Calculated properties

Formula	Case	Method	Remark	Peak electron-impact TICS [Å²]
gaseous In(acac)3	name: tris(acetylacetonato)indium	binary-encounter-Bethe (BEB) theory on Hartree-Fock orbitals with an ωB97M-V threshold	this method missed its lab check	45.2